DFT results

With PBEsol on HSE06 geometries, we obtain for magnesium on the hafnium site adjacent to yttrium on the hafnium site in ordered Hf₀.₅Zr₀.₅O₂ [No. 7] (polar orthorhombic phase, Hf and Zr in alternate (001) planes, charge 0, spin 1/2, about C1 symmetry, nucleus: Y with 7 O at 2.14 to 3.00 Å, part of the defect, 4.48 Å from the atom with the most spin) (remark: a lower, rearranged state exists; the isotropic part lacks core polarization) a ⁸⁹Y isotropic hyperfine coupling constant of 0.13 MHz and an anisotropic ⁸⁹Y hyperfine parameter b (A∥ = a + 2b) of -0.19 MHz.
Calculations on aluminum on the yttrium site in cubic Y₂O₃ (charge -1, spin 1/2, on the Y site with 6 O at a mean 2.28 Å, about C1 symmetry, nucleus: Y with 6 O at 2.22 to 2.38 Å, 3.83 Å from the atom with the most spin) with r²SCAN on HSE06 geometries (remark: hardly checked against measurements for such a metal; the orbital term is left out, and may be large; the isotropic part lacks core polarization) yield a ⁸⁹Y isotropic hyperfine coupling constant of -12.6 MHz and an anisotropic ⁸⁹Y hyperfine parameter b (A∥ = a + 2b) of -2.06 MHz.